DFT results

Formula  Space group  Functional  net spin moment [μB per atom]
LiSr2Pd2  Immm, #71  r²SCAN  0.00
rocksalt cesium iodide  -  r2SCAN+rVV10  0.00
GdIrH6  F-43m, #216  r²SCAN  0.88
K2Zn(N3)4  P-4, #81  r²SCAN  0.00